First-principles data

Task: estimate the TM result for substitutional Ge on the Mg site (GeMg) in lithium niobate-type MgTiO3 (1 in 8).
Answer: calculated gap between filled and empty levels 1.685 eV